| Formula | Space group | Case | Functional | Remark | E_vac − E_VBM [eV] |
|---|---|---|---|---|---|
| WSSe | R3m | 2D sheet, 1L | HSE06@PBE | doubtful | 5.28 |